crystal & symmetry & functional & result \\
\hline
trigonal SmLi3Sb2 & P-3m1 & r²SCAN & optical absorption per unit volume of a small spherical particle in water between 400 and 700 nm 11 μm²/μm³; optical absorption per unit volume of a small spherical particle in water between 700 and 1350 nm 2.3 μm²/μm³ \\
BaZnH$_{4}$ & I4$_{1}$/amd & r²SCAN & size of the Zn NMR quadrupolar coupling C$_{Q}$ 5.53 MHz; Zn NQR frequency ν$_{NQR}$ (highest line) 1.66 MHz; EFG V$_{zz}$ (H) 0.80 ×10²¹ V/m²; EFG asymmetry (H) 0.09; size of the H NMR quadrupolar coupling C$_{Q}$ 0.055 MHz; H NQR frequency ν$_{NQR}$ (highest line) 0.043 MHz \\
BaMg$_{6}$Ag$_{2}$ & P4/mmm & r²SCAN & ρλ along the worst axis 21.0 ×10⁻¹⁶ Ω m² \\
CaLaNi$_{4}$Sn$_{2}$ & P$\bar{6}$m2 & r²SCAN & unscreened Drude plasma frequency ħω_p 4.83 eV; minimum Drude plasma frequency over polarization directions 2.71 eV; lowest plasmon energy ħω_pl 12.41 eV; −Re(ε)/Im(ε) at a wavelength of 633 nm 0.04; total solar absorptance of an opaque surface 43 %; daylight transmittance of a 10 nm film 35 % \\
AgPuCl$_{6}$ & R$\bar{3}$ & r2SCAN+rVV10 & Pu–Cl nearest-neighbor distance 2.53 Å; Ag–Cl nearest-neighbor distance 2.66 Å \\
K$_{3}$HCl$_{2}$ & P$\bar{3}$m1 & r2SCAN+rVV10 & electron band mass 0.49 mₑ \\
Cu6IrO8Cl & Fm-3m & HSE & size of the largest magnetic moment inside any copper atomic sphere 0.72 μ_B \\
CoFeAlO4 & P4122 & r2SCAN+U & Al–O nearest-neighbor distance 1.91 Å; Co–O nearest-neighbor distance 1.97 Å; Fe–O nearest-neighbor distance 2.02 Å \\
KAgZrS$_{3}$ & P2$_{1}$/m & r2SCAN shifted to the HSE06 gap & static refractive index n(0) 2.48; optical permittivity ε$_{opt}$ 6.13; refractive index at a wavelength of 589 nm 2.73; Δn (long-wavelength limit) 0.253; double refraction for 589 nm light 0.376; direct absorption onset at α = 1 μm⁻¹ 2.34 eV \\
Sc$_{2}$Mo$_{2}$C$_{3}$ & C2/m & r²SCAN & density of states at the Fermi level 0.26 per eV per atom \\
Sr6CdHf(BO3)6 & R-3 & r²SCAN & bulk modulus divided by modulus of rigidity 1.86; longitudinal acoustic velocity 5.29 km s⁻¹; transverse speed of sound 2.96 km s⁻¹; mean acoustic wave velocity 3.30 km s⁻¹; Debye temperature T$_{D}$ 422 K; minimum lattice thermal conductivity 1.2 W/m·K \\
Ag$_{2}$GaAl$_{4}$ & R$\bar{3}$m & r²SCAN & spectral width of the indefinite-permittivity range 0.00 eV; ⟨ε$_{2}$^inter⟩ (800–2500 nm) 68 \\